MnS2 (P21/c, No. 14) / DFT-r2SCAN / formation energy per atom: -0.5 eV atom⁻¹ [experiment: MnS2 (hauserite, Pa-3): formation enthalpy = -223.8 kJ/mol (298.15 K)]
TlAgPuCl5 (C2/c, No. 15) / r2SCAN+rVV10 / formation energy per atom: -1.7 eV atom⁻¹
Ni5Pd2Pt5 (C2/m, No. 12) / DFT-r2SCAN / formation energy per atom: -0.1 eV atom⁻¹
EuMg5Sb4 (P-3m1, No. 164) / r2SCAN+rVV10 / formation energy per atom: -0.7 eV atom⁻¹
RbCoSeCl6 (P1, No. 1) / r2SCAN+U+rVV10 / formation energy per atom: -1.0 eV atom⁻¹
Ca3Cu4Ga2 (C2/m) / DFT-r2SCAN / formation energy per atom: -0.3 eV atom⁻¹
Sc4Pd2CuAl (R-3m, No. 166) / DFT-r2SCAN / formation energy per atom: -0.6 eV atom⁻¹
VMn2Ni9 (P4/mmm) / DFT-r2SCAN / formation energy per atom: -0.2 eV atom⁻¹
La3InGe (Fmmm, No. 69) / DFT-r2SCAN / formation energy per atom: -0.7 eV atom⁻¹
Th3P4-type Pa3As4 / DFT-r2SCAN / formation energy per atom: -1.2 eV atom⁻¹
W2Mn21C6 (Fm-3m, No. 225) / DFT-r2SCAN / formation energy per atom: 0.0 eV atom⁻¹
C32H28Co3N6O10 (P-1) / r2SCAN+rVV10 / formation energy per atom: -0.3 eV atom⁻¹
NiAs-type TiSb (P63/mmc, No. 194) / DFT-r2SCAN / formation energy per atom: -0.6 eV atom⁻¹ [experiment: formation enthalpy = -140.6 kJ/mol (combustion calorimetry)]
PrNi5Sn (P63/mmc, No. 194) / DFT-r2SCAN / formation energy per atom: -0.3 eV atom⁻¹
BaRuO4Br (C2/m, No. 12) / DFT-r2SCAN / formation energy per atom: -1.5 eV atom⁻¹
CsSeS2 (C2/c, No. 15) / r2SCAN+rVV10 / formation energy per atom: -0.6 eV atom⁻¹
ordered Hg0.5Cd0.5Br (R-3m, No. 166) / r2SCAN+rVV10 / formation energy per atom: -0.7 eV atom⁻¹
Ba8SrPd4 (C2/m, No. 12) / DFT-r2SCAN / formation energy per atom: -0.4 eV atom⁻¹
LiB2PO6 (C2/c, No. 15) / DFT-r2SCAN / formation energy per atom: -2.5 eV atom⁻¹
Lu2O2(CO3) (Fmm2, No. 42) / DFT-r2SCAN / formation energy per atom: -3.0 eV atom⁻¹
SrZn2In3 (C2/m, No. 12) / DFT-r2SCAN / formation energy per atom: -0.3 eV atom⁻¹
Fe2Pd8Au (C2/m) / DFT-r2SCAN / formation energy per atom: -0.1 eV atom⁻¹
Sc8Mg (Fmmm, No. 69) / DFT-r2SCAN / formation energy per atom: 0.1 eV atom⁻¹
CsRb2GaO3 (C2/m, No. 12) / DFT-r2SCAN / formation energy per atom: -1.7 eV atom⁻¹
Pd7GeP2 (I4/mmm, No. 139) / DFT-r2SCAN / formation energy per atom: -0.5 eV atom⁻¹
Pd6PtAg (Fm-3m, No. 225) / DFT-r2SCAN / formation energy per atom: 0.0 eV atom⁻¹
Li2Mg2Rh2InGa (P-4m2, No. 115) / DFT-r2SCAN / formation energy per atom: -0.5 eV atom⁻¹
Mg(SH)I (P63mc) / r2SCAN+rVV10 / formation energy per atom: -0.9 eV atom⁻¹
Y2Mg3Al2 (Cmmm, No. 65) / DFT-r2SCAN / formation energy per atom: -0.3 eV atom⁻¹
K2NaCrO4 (I-4) / r2SCAN+U / formation energy per atom: -2.0 eV atom⁻¹
CuMnTiS4 (Imma, No. 74) / DFT-r2SCAN / formation energy per atom: -1.1 eV atom⁻¹
Hf2Ti3C4 (C2/m) / DFT-r2SCAN / formation energy per atom: -0.9 eV atom⁻¹